r2SCAN+U gives magnesium manganese titanium oxide (Mg4MnTiO8) (#10) an energy of formation of -2.6 eV per atom.

r2SCAN+rVV10 gives titanium(II) sulfide (#187) (remark: only rough, in a semimetal) a ratio of the second-greatest to the greatest of the three principal plasma energies of 0.91.

Boltzmann equation in r2SCAN+rVV10, with Cd's mass set to 24.3 gives magnesium cadmium zinc telluride (MgCd2ZnTe4) (#82) (temperature: 300, mass of: Cd, mass: 24.3) a mean lattice thermal conductivity at 300 K by the Boltzmann equation in r2SCAN, with one element's mass changed of 8.27 W/(m K), a lattice thermal conductivity in its best direction at 300 K by the Boltzmann equation in r2SCAN, with one element's mass changed of 8.43 W/(m K), a lattice thermal conductivity in its worst direction at 300 K by the Boltzmann equation in r2SCAN, with one element's mass changed of 7.95 W/(m K), a ratio of the best direction's lattice thermal conductivity to the worst's at 300 K by the Boltzmann equation in r2SCAN, with one element's mass changed of 1.06, a mean lattice thermal conductivity with one isotope of each element at 300 K by the Boltzmann equation in r2SCAN, with one element's mass changed of 8.48 W/(m K) and a mean width of the phonons, as a share of their frequency, at 300 K by the Boltzmann equation in r2SCAN, with one element's mass changed of 1.42 %.

r2SCAN+rVV10 predicts that the (0001) surface of Bi2SiSe4 (R3m) has a surface energy of 0.2 J/m².

r2SCAN meta-GGA gives silver magnesium gallium telluride (AgMg2GaTe4) (#82) (temperature: 300) a lattice thermal conductivity in its best direction at 300 K by the Boltzmann equation in r2SCAN of 3.04 W/(m K), a mean lattice thermal conductivity with one isotope of each element at 300 K by the Boltzmann equation in r2SCAN of 2.95 W/(m K), a share of the heat-carrying phonons' scattering that is by four-phonon collisions at 300 K by the Boltzmann equation in r2SCAN of 22.6 %, a free path beyond which half of the heat is carried at 300 K by the Boltzmann equation in r2SCAN of 116.8 nm, a lattice thermal conductivity along a at 300 K by the Boltzmann equation in r2SCAN of 3.04 W/(m K) and a lattice thermal conductivity along b at 300 K by the Boltzmann equation in r2SCAN of 3.04 W/(m K).

r2SCAN+rVV10 gives the Ta-Ni-In compound TaNi6In (#123) a net moment of 0.0 μB per atom.

r2SCAN meta-GGA gives magnesium zinc telluride (Mg3ZnTe4) (#215) a lattice thermal conductivity in r2SCAN at 300 K in the best direction of 11.65 W/(m K).

r2SCAN+D4 gives Al2(C8H22N2)(PO4)2F2 (#2) a bulk modulus of 18 GPa.